PBEsol+DMFT run on Cr2 Ti1 (Fd-3m) finished: largest lasting moment of a d shell in the paramagnet = 0.128 μB, largest instantaneous moment of a d shell = 1.990 μB, mass enhancement of the quasiparticles = 1.224
PBEsol+DMFT run on O6 Pd2 Pt1 Rh3 (C2/m) finished: largest lasting moment of a d shell in the paramagnet = 0.085 μB, largest instantaneous moment of a d shell = 1.031 μB, mass enhancement of the quasiparticles = 1.135
PBEsol+DMFT run on Se1 Te1 Ti1 (P3m1) finished: largest lasting moment of a d shell in the paramagnet = 0.097 μB, largest instantaneous moment of a d shell = 1.515 μB, mass enhancement of the quasiparticles = 1.153
PBEsol+DMFT run on Nb2 Pd1 Si2 (Immm), -0.75% uniaxial strain along [100] finished: largest lasting moment of a d shell in the paramagnet = 0.047 μB, largest instantaneous moment of a d shell = 1.733 μB, mass enhancement of the quasiparticles = 1.094
PBEsol+DMFT run on cubic manganese hexafluorozirconate, +1% biaxial strain in the (001) plane, other dimensions held finished: largest lasting moment of a d shell in the paramagnet = 4.921 μB, largest instantaneous moment of a d shell = 4.929 μB
PBEsol+DMFT run on Cu1 Ni2 Pt3 (P4/mmm) finished: largest lasting moment of a d shell in the paramagnet = 0.346 μB, largest instantaneous moment of a d shell = 1.060 μB, mass enhancement of the quasiparticles = 1.512
PBEsol+DMFT run on Ge1 Mn2 S4 (I-42m) finished: largest lasting moment of a d shell in the paramagnet = 4.646 μB, largest instantaneous moment of a d shell = 4.685 μB
PBEsol+DMFT run on Ba3FeBi2O9 (P-3m1), +4.5% shear strain between [11-20] and [1-100] finished: largest lasting moment of a d shell in the paramagnet = 4.446 μB, largest instantaneous moment of a d shell = 4.511 μB
PBEsol+DMFT run on FeRu3Pt8 (C2/m) (remark: not the ground state) finished: largest lasting moment of a d shell in the paramagnet = 2.874 μB, largest instantaneous moment of a d shell = 3.052 μB
PBEsol+DMFT run on half-Heusler ScPdSb finished: largest lasting moment of a d shell in the paramagnet = 0.007 μB, largest instantaneous moment of a d shell = 0.733 μB
PBEsol+DMFT run on Cr1 Hf1 N1 (P4/nmm) finished: largest lasting moment of a d shell in the paramagnet = 0.348 μB, largest instantaneous moment of a d shell = 2.016 μB, mass enhancement of the quasiparticles = 1.390
PBEsol+DMFT run on Fe1 Ir4 (R-3m) finished: largest lasting moment of a d shell in the paramagnet = 2.048 μB, largest instantaneous moment of a d shell = 2.547 μB